First-principles data

[r2SCAN+D4, averaged at 300 K] monoclinic Sb2AsS2 (space group C2/m): average effective mass of holes = 0.35 m_0
[r2SCAN, averaged at 300 K] orthorhombic Sr2CdP2 (space group Pmmn): average effective mass of holes = 0.35 m_0